crystal & case & theory & remark & common logarithm of the forward rate coefficient in s⁻¹, with zero-point correction, at 125 °C & common logarithm of the forward rate coefficient in s⁻¹, with zero-point correction, at 400 °C & zero-point-corrected log10 of the reverse reaction rate in s⁻¹ at 125 °C & zero-point-corrected log10 of the reverse reaction rate in s⁻¹ at 400 °C \\
\hline
O-vacancy defect near the interface of an amorphous SiO$_{2}$ film on amorphous InGaZnO$_{4}$ & 0.8 Å into the amorphous InGaZnO4 from interface 1, total charge 0, reaction: among the atoms of the O vacancy + H2, a step that breaks Ga-H, In-O, In-O, In-Si and O-H and forms Ga-H, In-O, In-O and Si-H & r2SCAN + transition-state theory with a kT/h prefactor & one path at one site in one model; a more direct path may be much lower; not checked against measurements & -2.7 & 3.9 & -7.1 & 1.3 \\